At the GGA-PBEsol level, SnGeSi$_{2}$O$_{8}$ (space group No. 44) (+2% (010) biaxial strain, out-of-plane dimension fixed) shows a mean distance to the nearest neighbour of 1.827 Å, a shortest distance from O to its first shell of neighbours of 1.779 Å and a longest distance from O to its first shell of neighbours of 2.043 Å.
At the GGA-PBE level, EuGeN$_{2}$ (space group No. 156) (cell parameters taken from EuSnN$_{2}$) shows a mean distance to the nearest neighbour of 2.075 Å and a mean distance from the Ge site to its 4 nearest neighbours of 2.148 Å.
At the GGA-PBE level, Cd6S3Se2Te (space group P3m1) (+1.5% biaxial strain in the (0001) plane, other dimensions held) shows a mean distance to the nearest neighbour of 2.636 Å, a shortest distance from Se to its first shell of neighbours of 2.682 Å and a longest distance from Se to its first shell of neighbours of 2.707 Å.
According to GGA-PBEsol, Pb$_{2}$AsTaO$_{6}$ (space group No. 38) (cell parameters taken from Pb$_{2}$SbTaO$_{6}$) has a mean distance to the nearest neighbour of 1.946 Å and a mean distance from the As site to its 6 nearest neighbours of 2.197 Å.